Crystal & System & Functional & Shortest Mo-Rh distance [Å] & Bader charge of the Mo solute [e] & Expansion normal to the boundary, relative to the clean one [Å] \\
\hline
Mo-decorated Σ9 (221)[11̄0] symmetric tilt grain boundary in fcc Rh & sitting substitutionally on Rh positions, solute excess counted as 2.31 solute atoms per nm² & r2SCAN meta-GGA & 2.62 & 1.10 & 0.02 \\